compound, symmetry, theory, result
magnesium orthoarsenate (Mg3(AsO4)2), "P21/c, #14", r2SCAN meta-GGA, mean Mg Bader volume 5.0 Å3; mean As Bader volume 7.7 Å3; mean O Bader volume 17.3 Å3
SnMo4GeC2, "P-6m2, #187", r2SCAN meta-GGA, ωp 4.46 eV; Fermi velocity vF (rms) 4.37 ×10⁵ m/s; ρλ 11.2 ×10⁻¹⁶ Ω m²; lowest free-carrier plasma energy 3.36 eV; maximum plasma energy ħω_p 4.92 eV; resistivity–mean free path product along the best axis 9.12 ×10⁻¹⁶ Ω m²
monoclinic Cu2SiS3, "Cc, #9", r2SCAN meta-GGA, hole effective mass at 8 degrees from the crystallographic c direction 0.48 m_e; effective mass of holes at 8° to the bc-plane normal 1.4 m_e; effective hole mass parallel to b 3.4 m_e
Pd6La2As3, "P-62m, #189", r2SCAN meta-GGA, elastic shear modulus 39.6 GPa; E-modulus 107 GPa; ν 0.35; D_calc 8.91 g cm⁻³; B 117 GPa; universal anisotropic index 0.02
RhTa3Zr2, "P63/mmc, #194", r2SCAN meta-GGA, average volume per atom 19 Å3/atom
Ba2Pd2Ga3, C2/m, r2SCAN meta-GGA, ε2 at 3 eV excluding the intraband (Drude) term 9.8; ε2 at 5 eV excluding the intraband (Drude) term 4.8
MnSrAs2, "P4/nmm, #129", r2SCAN meta-GGA, net spin moment 0.0 μB/atom
Ir2Ni4Sr3As6, "Immm, #71", r2SCAN meta-GGA, resistivity–mean free path product along the worst axis 33.4 ×10⁻¹⁶ Ω m²
V4CrGa, C2/m, r2SCAN meta-GGA, elastic shear modulus 78.4 GPa; E-modulus 194 GPa; ν 0.24; D_calc 6.68 g cm⁻³; B 122 GPa; universal anisotropic index 0.25
La3BS6, "Cmc21, #36", r2SCAN meta-GGA, pressure coefficient of the band gap dE_g/dP -30.8 meV/GPa; theoretical V(dE_g/dV) 1.90 eV; theoretical rate of change of the minimum vertical gap with the natural logarithm of volume 1.79 eV; B 61.7 GPa
RhZr6Ge2, "P-62m, #189", r2SCAN meta-GGA, EFG tensor eigenvalue Vzz for Rh 17.8 ×10²¹ V/m²; EFG asymmetry (Rh) 0.00; EFG tensor eigenvalue Vzz for Ge 5.31 ×10²¹ V/m²; EFG asymmetry (Ge) 0.00; size of the Ge NMR quadrupolar coupling CQ 25.2 MHz; highest nuclear quadrupole resonance frequency of germanium 4.20 MHz
Ru2CoMgC, "P4/mmm, #123", r2SCAN meta-GGA, CIE L* 78; CIELAB a* -1; CIELAB b* 0.00; C* 1
NiTi2Hf, "P4/mmm, #123", r2SCAN meta-GGA, shortest Ti–Ni bond length 2.61 angstrom; shortest Hf–Ti bond length 2.97 angstrom
GaSc8S4, "I4/m, #87", r2SCAN meta-GGA, CIE L* 72; CIELAB a* 3; CIELAB b* 3; C* 4
Zn3LaN3, "P63/mmc, #194", r2SCAN shifted to the HSE06 gap, "theoretical blueshift of the absorption onset from the bandgap 0.03 eV; direct absorption onset at α = 10 μm⁻¹ 3.20 eV; α_direct at λ = 589 nm 2.6 per μm; ideal solar cell efficiency η (thickness L = 0.5 μm, direct absorption) 23.2 %"
Pu2PaK3Se6, "C2/m, #12", HSE06 hybrid DFT, theoretical bandgap energy 0.5 eV